DFT results

* HfZrO4 (HZO) (Cmmm, no. 65), (100)-oriented surface, 13.7 Å film: HSE06@PBE ionisation energy 8.59 eV
* C (carbon), substitutional Si (SiC) in a sheet, 1 in 32: DFT (PBEsol) (remark: doubtful) ionisation energy 4.32 eV
* In2AlP2As (P3m1), (11-20) surface, 4.2 Å film: DFT-LDA ionisation energy 5.59 eV
* CaF2 (calcium fluoride) (Pnma, no. 62), (001)-oriented surface, 10.4 Å film: DFT (PBEsol) ionisation energy 7.76 eV [measured: CaF2 (Fm-3m): ionisation energy = 11.96 eV (printed as work function, counted from valence band top)]
* NaNbSeS (P-6m2), (11-20) surface, 8.5 Å film: DFT (PBE) ionisation energy 3.41 eV
* Bi3SbSeTe5 (010) surface (Cm, no. 8), 4.3 Å film: optB88-vdW ionisation energy 4.79 eV
* GaAlO3 (11-20) surface (R3c, no. 161), 4.9 Å film: DFT (PBE) ionisation energy 6.79 eV
* InGaS3 (10-10) surface (R32, no. 155), 7.4 Å film: DFT (PBE) ionisation energy 6.27 eV
* Si (silicon), (001)-oriented surface, 5.4 Å film, hydrogen-capped: HSE06 hybrid DFT ionisation energy 5.87 eV
* antifluorite Na2S (Fm-3m), (110) surface, 7.0 Å film: DFT (PBE) ionisation energy 4.45 eV
* SnGe (100) surface (Pmna, no. 53), 8.6 Å film, hydrogen-capped: DFT-LDA ionisation energy 4.58 eV
* SiGe (11-20) surface (R-3m, no. 166), 9.9 Å film, hydrogen-capped: DFT (PBEsol) ionisation energy 4.53 eV